- rutile titanium dioxide (space group P4_2/mnm), vanadium atom occupying a Ti lattice site, 1 in 8: PBEsol (remark: doubtful) cell spin magnetic moment 1 μB
- SrSi2 (strontium disilicide) (space group P4_132), (001) surface plane, 9.8 Å film: PBE work function 3.58 eV